DFT results

At the HSE06 hybrid DFT level, the lanthanum scandium aluminum oxide La$_{2}$ScAlO$_{6}$ (R$\bar{3}$) shows a theoretical band-gap energy of 6.05 eV.